Simulation summary

PBEsol on HSE06 geometries run on o-HfO₂ (space group Pca2₁), Si at the Hf position neighboring interstitial H (Si_Hf–Hᵢ), charge 0, spin 1/2, about C1 symmetry, nucleus: O with 1 Si at 1.66 Å and 2 Hf at 2.10 to 2.26 Å, 1.66 Å from the atom with the most spin (remark: this charge is never the stable one; the electron may be partly the host's own) finished: isotropic ¹⁷O hyperfine coupling a = -34.5 MHz, axial ¹⁷O hyperfine coupling b (A∥ = a + 2b) = -8.59 MHz, net spin on the atom (in its Voronoi cell) = 0.053 electrons
PBEsol on HSE06 geometries run on corundum (Al₂O₃), C at the O position neighboring Zn at the Al position (C_O–Zn_Al), charge 0, spin 1/2, about C1 symmetry, nucleus: O with 4 Al at 1.83 to 1.98 Å, 2.5 Å from the atom with the most spin (remark: this charge is never the stable one) finished: isotropic ¹⁷O hyperfine coupling a = -18.3 MHz, axial ¹⁷O hyperfine coupling b (A∥ = a + 2b) = -10.0 MHz, quadrupole coupling eQVzz/h of ¹⁷O = 2.35 MHz, net spin on the atom (in its Voronoi cell) = 0.061 electrons